DFT (PBEsol) gives SnGe4Si9 (R3m) a density of states within about 0.4 eV of the Fermi level of 0.100 states/eV per atom.